First-principles data

compound, space group, method, remark, enthalpy of mixing ΔH_mix from the P42/m end members ZrP2S6 and ZrAs2S6 [meV/atom]
ZrAsPS6, Pm, DFT (PBEsol), doubtful: it includes the strain energy of another functional's geometry, 3.048